Q: What does DFT (r2SCAN) give for SrAsH (R3m, #160) (-1.5% isotropic strain within the (0001) plane)?
A: The electron band mass is 0.37 m_e.

Q: What does GW (G0W0 from PBEsol) give for BaSr3O8 (Pmm2) (+3.38% shear strain between [001] and [100])?
A: The strong-absorption edge at α = 10 × 10⁴ cm⁻¹ is 6.728 eV, the reflectance R at λ = 589 nm is 5.598 %, the index of refraction n for 589 nm light is 1.620, the imaginary part of the refractive index at 589 nm is 0.000, the index of refraction n for 193 nm light is 1.796 and the imaginary part of the refractive index at 193 nm is 0.121.

Q: What does DFT (r2SCAN) give for VW2Si6 (Immm) (+0.8% uniaxial strain along [100])?
A: The maximum distance from V to its first-shell neighbors is 2.569 angstrom and the mean lateral strain ε_lat is -0.213 %.

Q: What does DFT-LDA give for face-centered cubic argon?
A: The electron band mass is 0.56 m_e.
In experiments on it, the electron mass is 0.5 m_e (solid, from Wannier series of Xe impurity, impurity exciton spectra).

Q: What does DFT (r2SCAN) give for Ta3B2 (P4/mbm, #127) (uniaxially strained by +1.5% along [100])?
A: The electronic density of states near the Fermi level (within about 0.2 eV) is 0.246 states/eV per atom, the strain energy Es is 4.236 meV/atom and the σ (uniaxial, tension positive) is 7.182 GPa.

Q: What does DFT (PBEsol) give for anti-Ruddlesden–Popper Ca4As2O (I4/mmm, #139) (-0.75% isotropic strain within the (100) plane)?
A: The directionally averaged hole effective mass (harmonic mean) is 0.343 m_e, the strain energy Es is 1.281 meV/atom and the half-trace of the in-plane stress tensor (compression negative) is -1.140 GPa.

Task: estimate the DFT (PBEsol) result for Cu2Ti (Cmcm, #63) (uniaxially strained by +1.5% along [001]).
Answer: electronic density of states near the Fermi level (within about 0.2 eV) 0.568 states/eV per atom, strain energy Es 2.016 meV/atom and σ (uniaxial, tension positive) 3.181 GPa

Q: What does GLLB-SC give for hexagonal lithium peroxide (uniaxially strained by +1.5% along [1-100]) (remark: doubtful)?
A: The directionally averaged hole effective mass (harmonic mean) is 2.992 m_e.